Bi2Se3 [P31c], (10-10) biaxial strain, ε∥ = +2%, ε⊥ = 0 / r²SCAN / electron effective mass 0.28 electron masses; vs experiment: unstrained Bi2Se3 (trigonal, R-3m): electron mass 0.15 m_e (density-of-states)
CaZrWO6 [P312] / r²SCAN / electron effective mass 2.46 electron masses
Rb2TaNbO6 [Imm2], under +3.38% shear between [010] and [100] / r²SCAN / electron effective mass 0.57 electron masses
ScZrTaO6 [P42nm] / r²SCAN / electron effective mass 1.49 electron masses